- one Ca atom on free-standing monolayer 1H-MoTe2 with one Te vacancy in the upper face, where it lands from below: r2SCAN+rVV10 (remark: this method missed its lab check) signed height from the midplane of the layer, positive above -3.71 Å
- corundum (aluminum(III) oxide), point defect Ru_i, charge +3, spin 1/2, about C1 symmetry, nucleus: O with 4 Al at 1.88 to 2.17 Å and 1 Ru at 2.05 Å, 2.05 Å from the atom with the most spin: r2SCAN on HSE06 geometries electric quadrupole interaction constant eQV_zz/h of O-17 -2.97 MHz, ∫(ρ↑ − ρ↓) dV over the atom's Voronoi cell 0.032 electrons
- amorphous In3GaZn2O8 with an amorphous Al2O3 overlayer, In atom (bonded to 4 O at 2.04 to 2.32 Å and 1 Zn at 2.95 Å; 2.0 Å from the defect's centre; 7.0 Å into the amorphous In3GaZn2O8 from the interface) at an O vacancy (charge 0; 5.2 Å into the amorphous In3GaZn2O8 from the interface) in a stack: PBEsol ΔSCF on HSE06 geometries (remark: atoms' shifts narrowly missed their lab check; one small model of the interface) In 3d CLS vs. mean BE inside defect-free a-In3GaZn2O8 -0.05 eV, In 3d core-level shift in the initial-state approximation, relative to the average for atoms inside the amorphous In3GaZn2O8 in the absence of the defect 0.40 eV, screening contribution to the In 3d binding-energy shift with respect to the average inside the a-In3GaZn2O8 without the defect -0.45 eV
- Ni_3 cluster on a 1T-PtSe2 monolayer, unreacted adsorbed state: PBEsol (remark: the same calculation in r2SCAN+rVV10 missed its lab check; rests on an intact structure that is metastable against reacting with the surface) ΔE(upright or heaped − flat-lying) 1.07 eV
- amorphous oxide of In and Zn in the atomic ratio 1:2, O atom (bonded to 2 In and 2 Zn; 2.69 Å from the defect) at an O vacancy (charge +2; the missing O was bonded to 1 In and 3 Zn; nearest metals Zn at 2.3 Å, In at 2.4 Å, Zn at 2.8 Å, Zn at 2.9 Å and Zn at 3.0 Å): r²SCAN (remark: such values missed their lab check; a learned potential made the glass) ¹⁷O quadrupole coupling C_Q (eQV_zz/h) -2.73 MHz, EFG tensor asymmetry 0.47
- acid hydrolysis of the Si–O bond in the SiO2 cluster model Si(OH)3-OSi(OH)3 by aqueous H3O⁺, 1 M etchant, 6 more waters treated explicitly, associative channel: r2SCAN-D4/SMD//B3LYP-D4 (remark: this method missed its lab check; a lower path may exist; probably too high, as the hydronium must stay beside the bond) maximum Gibbs energy rise from the reactants or any minimum to a later transition state at 25 °C 68.9 kJ/mol, log₁₀(k_TST/s⁻¹) per bond (25 °C, [etchant] = 1 M) 0.7
- monoclinic hafnium(IV) oxide (#14), W_Hf-V_Hf, total magnetization (μB): 1 for q = +1, 0 for q = 0, metastable minimum for q = 0: r²SCAN (remark: one charge is never the lowest (negative U); such energies were too low in their lab check) photon energy of vertical emission on electron capture at charge +1, if radiative 2.12 eV
- SiClCH3* dissociation into CH3* and SiCl* on the Si/Ti-terminated Ti5Si3(0001) surface: rev-vdW-DF2 (remark: not checked against measurements; the program warned about an electronic state) ΔE_rxn (species adsorbed separately) -0.21 eV
- AlN(0001) slab with a mixed top termination of 75% Al–NH2 and 25% Al–NH3, F atom (in ClF, which has no bond to the surface; bonded to Cl) of reacted ClF3 (split into ClF2 (with no bond to the surface) and F (on H)), adsorbate coverage of 1.00 per nm²: HSE06 ΔSCF on r2SCAN+rVV10 geometries (remark: its lab check passed, but had no case like this; the slab has an unscreened polarization field; the slab's own field lowers the top's lines by roughly 0.55 eV against the substrate's; other products may be lower; less sure, as electrons probably drifted into a level that the hole pulls down) F 1s binding energy (referenced to the vacuum level of the adsorbate-free surface, calibrated to one measured line) 687.99 eV
- TiTaN2 (#141), vacancy-mediated silver diffusion, ordered compound, not a random alloy, X_N–V_N pair (X = migrating atom): PBEsol on r2SCAN geometries (remark: not checked against measurements; activation energies built on it missed their lab check) migration barrier E_m (∥ [010]) 2.90 eV, upper bound on the migration barrier for three-dimensional diffusion 3.05 eV, E_saddle,max (solute hops) − E_min (solute–vacancy pair) 1.92 eV
- OH-terminated amorphous SiO2 (4.1 OH nm⁻²), band of the rock of CH2 bonded to C and N (mixed with the rock of CH3 bonded to C; 2 modes per cell) at the reacting site after the step O-H* + SiMe3(NEt2) → O-SiMe2(NEt2)* + CH4, 1.5 nm² per periodic cell: r2SCAN+rVV10 (remark: not checked against measurements; one small patch, and a learned potential made the glass; the product may have lower forms) per-cell infrared absorption intensity for light polarized normal to the surface 3.4 km/mol
- amorphous InGaZnO4 of low density (5.24 g/cm³), O atom (neighbours Ga at 1.81 Å (which has 4 O), Zn at 1.87 Å (3 O), Zn at 1.98 Å (4 O)), defect-free, quenched sample 6, 1 eV broadening, energy scale calibrated to ZnO's measured peak: LAK with a full core hole on r2SCAN geometries (remark: such values missed their lab check; a learned potential made the glass) oxygen K-edge photoabsorption onset (defined by σ reaching 0.25 Mb) 531.93 eV, center of gravity of the O K-edge absorption from 528 to 548 eV 538.37 eV, O K-edge XANES peak energy (peak 1 of 3) 534.1 eV, E_peak (O K-edge XAS, 2nd of 3 peaks) 536.0 eV, O K-edge absorption peak energy (3rd of 3 peaks) 539.2 eV
- [Fe(C3H4N2)2(OH)(H2O)3]2+ cation in aqueous media, octahedral, sextet, ligand bound by 2 ring N, protonated at ring N ×2; ligand, in any protonation state: pyrazole: B3LYP-D4/C-PCM with no outer waters bond length r(O-H) at the H bearing the most positive charge 0.972 Å, zero-point energy correction 612.3 kJ/mol, Fe coordination number 6
- wurtzite GaN with Li on 4.17% of the cation sites and Ta on 4.17% of the cation sites, stress-free, one quasi-random Ga44Li2Ta2N48 cell: HSE06 (remark: not checked against measurements) a-axis lattice constant 3.201 Å, cell parameter c 5.183 Å
- β-gallium sesquioxide, point defect S_O, O site with Ga coordination number 3 and average bond distance 1.91 Å, supercell moment 1 μB for charge +1, 0 μB for charge 0: r²SCAN (remark: one charge is never the lowest (negative U); from an extrapolated curve; such values missed their lab check) E(q = +1, R_eq of q = 0) − E(q = +1, R_eq of q = +1) 0.66 eV, electron–phonon coupling strength (Huang–Rhys factor) in charge state +1, from the geometry of charge state 0 18
- amorphous oxide of Ga and Zn in the atomic ratio 1:5, O atom (neighbours Zn at 1.89 Å (which has 4 O), Zn at 1.89 Å (4 O), Zn at 1.94 Å (4 O); 2.55 Å from the defect) at interstitial H (charge -1; as H on metal; nearest metals Zn at 1.6 Å, Zn at 1.7 Å, Zn at 2.4 Å, Zn at 2.4 Å and Zn at 3.0 Å): HSE06 on r2SCAN geometries (remark: such values missed their lab check; a learned potential made the glass; usually not the lowest form at this charge) ¹⁷O quadrupole coupling C_Q (eQV_zz/h) 4.69 MHz, EFG tensor asymmetry 0.70
- initially clean Rh(111) after adsorption of 4.0 Br atoms per nm², removal of one surface atom as Rh(g), 0.75 nm² slab cell: r2SCAN+rVV10 (remark: not checked against measurements; an upper bound; r2SCAN+rVV10's magnetism here may be an artefact) removal energy at the easiest site found, with any ligands taken from the surface 6.99 eV
- reaction H2* → 2 H* on Si-terminated IrSi(011) (axes b < a < c) precovered with 8.9 Cl per nm², slab cell with a surface area of 1.57 nm²: RPBE//rev-vdW-DF2 (remark: the reactant is unbound in this method, so this means little) activation energy from the adsorbed reactant 0.07 eV
- orthorhombic yttrium(III) fluoride, point defect Ar_i: r2SCAN with HSE06 band edges (remark: the carriers may be the host's own; a lower state may be missing; a charge may not be stable; the host's gap may be too narrow; the carriers probably lie mostly on the host's atoms) transition level ε(0/2-) measured from the VBM 9.01 eV, transition level ε(0/2-) measured down from the CBM 1.25 eV, transition level ε(2-/4-) measured from the VBM 9.64 eV, transition level ε(2-/4-) measured down from the CBM 0.62 eV
- gas-phase dissociative electron attachment e⁻ + SbMe2(NHtBu) → SbMe(NHtBu) + CH3⁻: PBE0-D3(BJ)//ωB97X-D3(BJ) (remark: not checked against measurements) thermochemical onset at 0 K 2.45 eV
- Cl_i in a-In-Ga-Zn-O (In:Ga:Zn = 5:1:3), site-averaged: HSE06 + transition-state theory with r2SCAN prefactors (remark: a learned potential made the glass; not checked against measurements; a lower hop is often missed; one hop doesn't show how mobile it is) log10 of the Cl hopping rate in s⁻¹ over the lowest barrier, charge state -1, at 100 °C -8.1, log10 of the Cl hopping rate in s⁻¹ over the lowest barrier, charge state -1, at 250 °C -1.9, log10 of the Cl hopping rate in s⁻¹ over the lowest barrier, charge state -1, at 400 °C 1.6
- interstitial Ge near the interface of HfO2/SiO2 on Si0.75Ge0.25(001) strained to Si, 7.0 Å into the Si0.75Ge0.25 from interface 4, the lower (001) face of Si0.75Ge0.25 against SiO2, bonded to 2 Ge + 4 Si at charge +2, bonded to 3 Si at charge -2: TASK (remark: one site in one model; one charge is only metastable; not converged with the cell's size; the same calculation in HSE06 missed its lab check) -1/-2 trap level above the Si0.75Ge0.25 valence band edge 1.13 eV
- atomic bromine adsorbed on molybdenum (321) with bromine preadsorbed at 6.3 atoms/nm², slab cell with a surface area of 1.11 nm²: rev-vdW-DF2 (remark: this method missed its lab check on clean surfaces) surface binding energy of the adsorbate, E_b (negative if bound) -3.30 eV, weakening of adsorption relative to the clean surface (positive if weaker) 0.94 eV
- cubic aluminium arsenide, point defect Re_Al: DD-RSH-CAM closest rhenium–arsenic distance, charge state -1 2.41 Å, off-centre displacement of the Re atom at charge -1 0.10 Å
- amorphous oxide of In and Ga in the atomic ratio 2:1, In atom (bonded to 5 O; 2.78 Å from the defect) at interstitial H (charge -1; as H on metal; nearest metals Ga at 1.7 Å, In at 2.2 Å, In at 2.8 Å, Ga at 2.9 Å and Ga at 3.1 Å): r²SCAN (remark: not checked against measurements; a learned potential made the glass; the structure isn't a minimum in HSE06; usually not the lowest form at this charge; without the cell's charged background, about 0.2 eV higher per unit of positive charge; with the core hole its sign may differ) In 1s binding energy shift without final-state effects, relative to the In average in the defect-free film 0.56 eV, In 1s binding energy shift in the initial-state approximation, relative to the same atom without the defect 0.47 eV
- a-Si3N4 with coverages of 4.3 nm⁻² for F and 4.3 nm⁻² for NH, etch step (*N)2(*NH)SiF + HF(g) + H2O(g) → (*N)(*NH)SiF2 + *NH + H2O(g) (HF breaking the Si-N back bond (to *N), with H2O as the proton's relay), site: Si, initial bonds: F 1.59 Å, N 1.69 Å, N 1.80 Å, N 1.84 Å, bond broken: 1.80 Å, cell area: 1.16 nm²: RPBE//r2SCAN+rVV10 (remark: not checked against measurements; a ligand bridges two atoms, which the equation doesn't show; its edge-sharing tetrahedra may be unusually reactive; one patch of a glass that a learned potential made; one site of one small amorphous model; the surface is metastable, as it has a lower form) relative energy of the separated products (separated reactants = 0) 0.27 eV
- reaction of aqueous HF2⁻ with Si(SiH3)3-Cl (a cluster model of Si after halogen etching) that breaks the Si-Cl bond, 1 M etchant, 3 more waters treated explicitly, associative channel: ωB97M-V/SMD//B3LYP-D4 (remark: this method missed its lab check; no saddle was found, so a constrained structure stands in for it) electronic energy change from the isolated reactants to transition state 2 (Si-Cl bond dissociation) -81.0 kJ/mol
- gaseous V(SiH3)3, name: tris(silyl)vanadium: binary-encounter-Bethe (BEB) theory on G0W0 levels//ωB97X-D3(BJ) (remark: not checked against measurements) ionization rate constant K_iz for Maxwellian electrons at T_e = 2 eV 1.4e-15 m³/s, ionization rate constant K_iz for Maxwellian electrons at T_e = 3 eV 8.4e-15 m³/s, ionization rate constant K_iz for Maxwellian electrons at T_e = 5 eV 4.2e-14 m³/s, ionization rate constant K_iz for Maxwellian electrons at T_e = 10 eV 1.8e-13 m³/s
- tungstia (#14), point defect Ir_W: DD-RSH-CAM zero-phonon line (ZPL) for hole capture at q = -1 2.00 eV, Franck–Condon relaxation energy on hole trapping by the -1 charge state 0.87 eV, ⟨ħω⟩ (h⁺ capture, initial q = -1) 89 meV, classical barrier for nonradiative hole capture in charge state -1 0.37 eV, luminescence band maximum for radiative capture of a hole by the defect with charge -1 1.13 eV, FWHM at 300 K of the luminescence from hole capture by a centre of charge -1 0.68 eV
- thermal ALD of Ni onto the Ni(111) surface, NiCp(NO) pulse, then HI pulse, then H2 pulse, doses: 10 Pa for 2 s then 100 Pa for 10 s then 100 Pa for 10 s, with 5 s purges: a mean-field microkinetic model on rev-vdW-DF2 (worse than guessing on published processes) (remark: this model missed its lab check; may miss an oxide, with no Hubbard U; the model has no sink for the precursor's carbon, so any that stays limits growth; by-products leave only because the model's crowding weakens their binding; self-limited growth) net GPC (Ni, 300 °C) 2.9 atoms/nm², net GPC (Ni, 400 °C) 0.90 atoms/nm²
- α-germanium, point defect Tc_Ge, most stable geometry for each charge state: DD-r2SCAN relaxation volume ΔV_rel of the -1 charge state, Fermi energy at the valence band edge -0.9 Å^3, relaxation volume of the defect with charge -1, electron chemical potential at the CBM -8.7 Å^3, biaxial strain coefficient of the formation energy ((001) plane, tensile strain positive) in charge state -1, Fermi energy at the valence-band maximum 6 meV/%, ∂E_form/∂ε for [110] uniaxial loading with free lateral relaxation, tensile strain positive, charge -1, Fermi energy at the VBM 3 meV/%
- diamond (carbon), Si_C-H_i, total magnetization (μB): 1 for q = 0, 0 for q = -1, metastable minimum for q = -1: r²SCAN (remark: the pair isn't bound at some charges) total mass-weighted distortion ΔQ (0/-1) 0.34 amu^½ Å, max. atomic displacement, 0/-1 0.04 Å